1. Cu2HgSnSe4 (Pmn21), electrons: r²SCAN+SOC (remark: The undoped crystal's own electrons and holes change the coefficient by 10 μV/K or more up to 10¹⁸ per cm³ at 300 K, up to 10¹⁹ at 600 K and up to 10¹⁹ at 900 K, and the second set's often at heavier doping and lower temperature too. Those values hang on the gap, and on giving electrons and holes the same relaxation time. r2SCAN can close a real gap) highest power factor over relaxation time (with a coefficient of at least 100 microvolt per K, 900 K) 14 ×10¹⁰ W/(m K² s)
2. tetragonal Ba₄Bi₂O (I4mm, #107), electron carriers: HSE06+SOC highest power factor over relaxation time (600 K) 11 ×10¹⁰ W/(m K² s), highest power factor over relaxation time (900 K) 25 ×10¹⁰ W/(m K² s)
3. rhombohedral ordered Sn₀.₂Ge₀.₈Te₀.₈Se₀.₂ (R3m, #160), electron carriers: r²SCAN+SOC (remark: The undoped crystal's own electrons and holes change the coefficient by 10 μV/K or more up to 10¹⁸ per cm³ at 600 K and up to 10¹⁹ at 900 K, and the second set's often at heavier doping and lower temperature too. Those values hang on the gap, and on giving electrons and holes the same relaxation time. r2SCAN usually makes a gap too narrow. HSE06 gives these bands a gap of 0.61 eV) highest power factor over relaxation time (with a coefficient of at least 100 microvolt per K, 300 K) 13 ×10¹⁰ W/(m K² s)
4. Sb4Se3 (R-3m), electrons: r²SCAN+SOC (remark: The undoped crystal's own electrons and holes change the coefficient by 10 μV/K or more up to 10²⁰ per cm³ at 300 K, up to 10²⁰ at 600 K and up to 10²⁰ at 900 K, and the second set's often at heavier doping and lower temperature too. Those values, of which some even have their sign reversed, hang on the overlap, and on giving electrons and holes the same relaxation time. r2SCAN can close a real gap. HSE06 gives these bands no gap) highest power factor over relaxation time (300 K) 12 ×10¹⁰ W/(m K² s), highest power factor over relaxation time (600 K) 25 ×10¹⁰ W/(m K² s), highest power factor over relaxation time (900 K) 32 ×10¹⁰ W/(m K² s)
5. rhombohedral LaLuO₃ (R3̄c, #167), electron carriers: HSE06+SOC highest power factor over relaxation time (with a coefficient of at least 100 microvolt per K, 300 K) 3.2 ×10¹⁰ W/(m K² s)
6. tetragonal ordered Hg₀.₂₅Cd₀.₇₅Te (P4̄m2, #115), hole carriers: r²SCAN+SOC (remark: The undoped crystal's own electrons and holes change the coefficient by 10 μV/K or more up to 10¹⁸ per cm³ at 600 K and up to 10¹⁹ at 900 K, and the second set's often at heavier doping and lower temperature too. Those values, of which some even have their sign reversed, hang on the gap, and on giving electrons and holes the same relaxation time. r2SCAN usually makes a gap too narrow. HSE06 gives these bands a gap of 0.84 eV) highest power factor over relaxation time (with a coefficient of at least 100 microvolt per K, 900 K) 23 ×10¹⁰ W/(m K² s)
7. triclinic KSb₂(PO₄)(SO₄)₂ (P1̄, #2), hole carriers: r²SCAN+SOC (remark: The holes are so heavy that they may hop rather than move in bands, which the calculation assumes) highest power factor over relaxation time (900 K) 11 ×10¹⁰ W/(m K² s)
8. rhombohedral Ba₃YScS₆ (R3̄c, #167), hole carriers: r²SCAN+SOC highest power factor over relaxation time (600 K) 25 ×10¹⁰ W/(m K² s), highest power factor over relaxation time (900 K) 32 ×10¹⁰ W/(m K² s)